| compound | space group | case | functional | calculated band gap [eV] |
|---|---|---|---|---|
| In5N2As3 | C2 | -1.5% biaxial strain in the (001) plane, other dimensions held | AM05 | 0.00 |
| BaBF4I | F-43m, cubic | with the lattice vectors of SrBF4I | DFT-PBE | 5.04 |
| Na3HI2 | P4/mmm, tetragonal | - | DFT-PBE | 3.73 |
| SnTi3S8 | P-4, tetragonal | with the lattice vectors of SnTi3Se8 | DFT-PBEsol | 1.40 |